DFT results

SrPbSn2O6 (Amm2), +3% [010] uniaxial strain, lateral dimensions fixed by DFT-PBE => tension-positive uniaxial stress 5.722 GPa
stannite Cu2MnSnS4, +1.5% [100] uniaxial strain, lateral dimensions fixed by DFT-PBE (remark: doubtful) => tension-positive uniaxial stress 1.375 GPa
PdSeS (P21/c), +2% axial strain in the [001] direction by rev-vdW-DF2 => tension-positive uniaxial stress 0.931 GPa
CaZn2Cu3 (Cmmm), +3% axial strain in the [100] direction by DFT-PBEsol => tension-positive uniaxial stress 2.519 GPa
PtPdSi (F-43m), +3% axial strain in the [001] direction by rev-vdW-DF2 => tension-positive uniaxial stress -0.886 GPa
SrCa3Hg2Sn2 (P-4m2), +3% [001] uniaxial strain, lateral dimensions fixed by DFT-PBE => tension-positive uniaxial stress 1.940 GPa
AuCu6 (R-3m), -1.5% axial strain in the [0001] direction by DFT-PBEsol (remark: doubtful) => tension-positive uniaxial stress -2.829 GPa
α-CsSnI3 (Pm-3m), +2% uniaxial strain along [001] by DFT-r2SCAN => tension-positive uniaxial stress 0.726 GPa
KLaSn2O6 (P4/mmm), +2% [001] uniaxial strain, lateral dimensions fixed by DFT-PBEsol => tension-positive uniaxial stress 5.436 GPa
Mg3ZnO4 (R-3m), +1% [0001] uniaxial strain, lateral dimensions fixed by DFT-PBE (remark: doubtful) => tension-positive uniaxial stress 3.519 GPa
Cu2ZrP2 (P-3m1), +1.2% axial strain in the [0001] direction by DFT-PBEsol (remark: doubtful) => tension-positive uniaxial stress 2.494 GPa
MnFePtNi9 (Amm2), +3% axial strain in the [100] direction by DFT-PBEsol (remark: doubtful) => tension-positive uniaxial stress 5.087 GPa